First-principles data

HSE06 predicts that In2(PCl3)(PF6)2 [R3] has a calculated E_gap of 5.3 eV.
r²SCAN predicts that a (010)-oriented surface of monoclinic strontium chromate (non-spin-polarized) has a γ_surf of 0.4 J m⁻².
HSE06 gives Al2SiSe [I-42d] a calculated E_gap of 1.8 eV.
r²SCAN predicts that Y9Sn4Se10 [Cmmm] has a ratio of the second-largest to the largest principal plasma energy of 1, a planar-surface αs of 60 %, a visible light transmittance of a film 200 nm thick of 1 %, a localized surface plasmon resonance quality factor −ε1/ε2 at 555 nm of 0.00, a reflectance (555 nm) of 25 % and a 555 nm reflectivity contrast between light polarizations of 6 points.